Simulation summary

Calculations on Ba2Ti4O7N [I4/mmm] with DFT (r2SCAN) yield a formation enthalpy of -3.09 eV per atom.
Calculations on BiTi(PO4)3 [R-3] with r2SCAN+U+rVV10 yield a formation enthalpy of -2.29 eV per atom.
With r2SCAN+rVV10, we obtain for gold indium telluride (AuInTe$_2$) [P$\bar{4}$m2] a formation enthalpy of -0.24 eV per atom.
With r2SCAN+rVV10, we obtain for RbHTe$_2$O$_6$F$_2$ [P1] a formation enthalpy of -1.47 eV per atom.
Calculations on the Nb-W compound NbW [Pm$\bar{3}$m] with DFT (r2SCAN) yield a formation enthalpy of -0.03 eV per atom.
Calculations on titanium arsenide (TiAs) [P6$_3$/mmc] with DFT (r2SCAN) yield a formation enthalpy of -1.06 eV per atom.
Calculations on potassium vanadium oxide (KV$_2$O$_5$) [P2$_1$/m] with DFT-PBEsol yield a formation enthalpy of -2.41 eV per atom.
With DFT (r2SCAN), we obtain for RbBa3Ir6O19 [R3] a formation enthalpy of -1.43 eV per atom.